Calculated properties

[r²SCAN+SOC] LaCuOS in P4/nmm: undoped carriers of each sign (900 K) = 1e+15 per cm³
[r²SCAN+SOC] 14H-SiC, mobile electrons: highest power factor over relaxation time (300 K) = 6.7 ×10¹⁰ W/(m K² s), highest power factor over relaxation time (600 K) = 21 ×10¹⁰ W/(m K² s)